H-terminated Ge(110), reaction SiH2Cl2(g) + H* → SiH2Cl* + HCl(g) (exchange with a surface group; the two bonds swap partners) at a surface Ge atom, surface supercell of 1.36 nm² | ωB97M-V//r2SCAN+rVV10 with a CCSD(T) cluster correction (remark: not checked against measurements) | Ea from the adsorbed state: 2.48 eV | transition-state energy relative to the separated reactants: 2.18 eV | reverse barrier from the adsorbed products: 1.82 eV | overall activation energy, largest rise from any state to a later one, with desorption included: 2.48 eV